Simulation summary

When the first transition state in the aqueous cleavage of the Si-H bond of Si(GeH3)(SiH3)(OH)-H (a cluster model of SiGe) by HF (3 further explicit waters, etchant at 1 mol/L, associative path; at this point: Si-F forms and 2 H transfers) is calculated with ωB97M-V/SMD//B3LYP-D4, the Wiberg bond order (WBO) of the silicon–hydrogen bond to the leaving group is 0.91, the IAO atomic charge at the Si centre is 0.75 e, the IAO atomic charge on the departing H atom is -0.16 e and the Wiberg bond index (WBI) for the incipient Si–F bond is 0.25.